First-principles data

monoclinic BeCd4Se2Te3 (#8) by AM05 (remark: doubtful: it includes the strain energy of another functional's geometry) => formation energy -0.45 eV per atom
Ga3P2As (Pmn21) by r2SCAN => formation energy -0.49 eV per atom
orthorhombic KHg2AlS4 (#23) by r2SCAN => formation energy -0.88 eV per atom
rhombohedral ordered Ge0.625Sn0.375 (#160) by PBEsol => formation energy 0.05 eV per atom